cubic CuIr<sub>2</sub>P<sub>2</sub>I<sub>2</sub> [F-43m, #216]; DFT (r2SCAN) (remark: doubtful: it includes the strain energy of another functional's geometry); formation energy -0.1 eV/atom
monoclinic Cr<sub>3</sub>Mn<sub>3</sub>P<sub>2</sub> [C2, #5]; DFT-PBE; formation energy -0.4 eV/atom
trigonal LuScMn<sub>2</sub>O<sub>6</sub> [P-3m1, #164]; DFT-PBE (remark: doubtful: it includes the strain energy of another functional's geometry); formation energy -2.6 eV/atom
orthorhombic PtAu<sub>4</sub> [Immm, #71]; DFT (r2SCAN) (remark: doubtful: it includes the strain energy of another functional's geometry); formation energy 0.0 eV/atom
tetragonal KLaZr<sub>2</sub>O<sub>6</sub> [P4/mmm, #123]; DFT-PBE (remark: doubtful: it includes the strain energy of another functional's geometry); formation energy -3.3 eV/atom
cubic CoTiAl [F-43m, #216]; LAK (remark: doubtful: it includes the strain energy of another functional's geometry); formation energy 0.6 eV/atom
orthorhombic Ti<sub>2</sub>NbVO<sub>8</sub> [Immm, #71]; DFT-PBEsol; formation energy -2.9 eV/atom
tetragonal Sr<sub>2</sub>ScBiO<sub>6</sub> [P4/mmm, #123]; DFT-PBEsol; formation energy -2.4 eV/atom
monoclinic YSc<sub>4</sub>N<sub>5</sub> [C2/m, #12]; PET-OMat-S (machine-learned potential); formation energy -1.9 eV/atom
orthorhombic InBPAs [Pmm2, #25]; PET-OMat-S (machine-learned potential); formation energy 0.1 eV/atom
monoclinic ordered Hf<sub>0.25</sub>Zr<sub>0.25</sub>Ti<sub>0.5</sub>Si [Pm, #6]; DFT (LDA); formation energy -0.9 eV/atom
cubic In<sub>4</sub>PN<sub>3</sub> [P-43m, #215]; DFT (LDA); formation energy 0.0 eV/atom
cubic PdNi [Pm-3m, #221]; MACE-MPA-0 (machine-learned potential); formation energy 0.1 eV/atom
tetragonal ordered ZnSe<sub>0.25</sub>Te<sub>0.75</sub> [I-42m, #121]; DFT (r2SCAN); formation energy -0.6 eV/atom
orthorhombic PdNiSi<sub>2</sub> [Pmn2<sub>1</sub>, #31]; PET-OMat-S (machine-learned potential); formation energy -0.5 eV/atom
tetragonal ordered HgSe<sub>0.25</sub>S<sub>0.25</sub>Te<sub>0.5</sub> [P4/mmm, #123]; DFT-PBEsol; formation energy 0.0 eV/atom